crystal & case & theory & remark & result \\
\hline
bare Si(100), with buckled dimers (p(2×2)) & Si atom (in H2ISi; bonded to 2 H and I, and to Si of the surface) of reacted SiH2I2 (split into H2ISi (on Si) and I (on Si)), coverage 0.85 per nm² & PBEsol ΔSCF on r2SCAN+rVV10 geometries & not checked against measurements; other products may be lower; less sure, as electrons probably drifted into a level that the hole pulls down & core-level Si 2p3/2 binding-energy shift (relative to Si bonded to 2 H and 2 I in gaseous SiH2I2) -2.03 eV \\
α-cristobalite SiO$_2$(101) slab with single (Q3) silanols at a coverage of 4.9 nm⁻² & Si atom (in Cl4HOSi2; bonded to 3 Cl and Si) of the adsorbed product of the step O-Si(SiCl3)Cl2* + H2O → O-Si(SiCl3)Cl(OH)* + HCl (earlier: Si2Cl6 binds at O-H and loses Cl as HCl; SiCl3 = trichlorosilyl), surface coverage 0.61 nm⁻² & r2SCAN ΔSCF on r2SCAN+rVV10 geometries & not checked against measurements; the product may have lower forms & core-level Si 2p3/2 binding-energy shift (relative to Si bonded to 3 Cl and Si in gaseous Si2Cl6) -0.44 eV; initial-state part of the Si 2p3/2 shift (relative to Si bonded to 3 Cl and Si in gaseous Si2Cl6) 0.00 eV; final-state (screening) part of the Si 2p3/2 shift (relative to Si bonded to 3 Cl and Si in gaseous Si2Cl6) -0.44 eV \\
non-crystalline HfO$_2$ carrying 6.7 OH per nm² of surface & Si atom (in C3H9Si; bonded to 3 C, and to O of the surface) of the adsorbed product of the step O-H* + SiMe3(NMe2) → O-SiMe3* + HNMe2, surface coverage 0.84 nm⁻² & r2SCAN ΔSCF on r2SCAN+rVV10 geometries & not checked against measurements; one small patch, and a learned potential made the glass; the product may have lower forms & core-level Si 2p3/2 binding-energy shift (relative to Si bonded to N and 3 C in gaseous SiMe3(NMe2)) -0.72 eV; initial-state part of the Si 2p3/2 shift (relative to Si bonded to N and 3 C in gaseous SiMe3(NMe2)) 0.10 eV; final-state (screening) part of the Si 2p3/2 shift (relative to Si bonded to N and 3 C in gaseous SiMe3(NMe2)) -0.82 eV \\
non-crystalline InGaZnO$_4$ carrying 6.9 OH per nm² of surface & Si atom (bonded to H and 3 Cl, and to O of the surface) of intact adsorbed SiHCl3, surface coverage 0.86 nm⁻² & HSE06 ΔSCF on r2SCAN+rVV10 geometries & not checked against measurements; one small patch, and a learned potential made the glass; the surface is metastable, as it has a lower form; at best metastable, as a reacted form is lower; a bond of the surface opens & core-level Si 2p3/2 binding-energy shift (relative to Si bonded to H and 3 Cl in gaseous SiHCl3) -2.17 eV \\
amorphous Si$_3$N$_4$ (NH$_2$: 4.3 nm⁻², NH: 4.3 nm⁻²) & Si atom (in C3H9Si; bonded to 3 C, and to N of the surface) of reacted SiHMe3 (split into C3H9Si (on N) and H (on Si)), surface coverage 0.86 nm⁻² & r2SCAN ΔSCF on r2SCAN+rVV10 geometries & not checked against measurements; one small patch, and a learned potential made the glass; the surface is metastable, as it has a lower form; other products may be lower & core-level Si 2p3/2 binding-energy shift (relative to Si bonded to H and 3 C in gaseous SiHMe3) -1.25 eV; initial-state part of the Si 2p3/2 shift (relative to Si bonded to H and 3 C in gaseous SiHMe3) -0.17 eV; final-state (screening) part of the Si 2p3/2 shift (relative to Si bonded to H and 3 C in gaseous SiHMe3) -1.08 eV \\
clean Ir(111) surface & Si atom (in SiH; bonded to H, and to 3 Ir of the surface) of reacted SiH4 (split into SiH (on Ir) and 3 × H (on Ir)), surface coverage 0.98 nm⁻² & r2SCAN ΔSCF on r2SCAN+rVV10 geometries & not checked against measurements; other products may be lower & core-level Si 2p3/2 binding-energy shift (relative to Si bonded to 4 H in gaseous SiH4, after adding the adsorbate-free surface's work function) -1.68 eV; initial-state part of the Si 2p3/2 shift (relative to Si bonded to 4 H in gaseous SiH4, after adding the adsorbate-free surface's work function) 2.08 eV; final-state (screening) part of the Si 2p3/2 shift (relative to Si bonded to 4 H in gaseous SiH4, after adding the adsorbate-free surface's work function) -3.76 eV \\
bare RuAl (110) substrate & Si atom (in F3Si; bonded to 3 F, and to Ru of the surface) of reacted SiF4 (split into F3Si (on Ru) and F (on Al and Ru)), surface coverage 1.00 nm⁻² & RPBE ΔSCF on r2SCAN+rVV10 geometries & not checked against measurements; other products may be lower & core-level Si 2p3/2 binding-energy shift (relative to Si bonded to 4 F in gaseous SiF4, after adding the adsorbate-free surface's work function) -5.66 eV \\
non-crystalline Al$_2$O$_3$ carrying 7.2 OH per nm² of surface & Si atom (bonded to H and 3 Cl, and to O of the surface) of intact adsorbed SiHCl3, surface coverage 0.90 nm⁻² & HSE06 ΔSCF on r2SCAN+rVV10 geometries & not checked against measurements; one small patch, and a learned potential made the glass; the surface is metastable, as it has a lower form; at best metastable, as a reacted form is lower; a bond of the surface opens & core-level Si 2p3/2 binding-energy shift (relative to Si bonded to H and 3 Cl in gaseous SiHCl3) -1.45 eV \\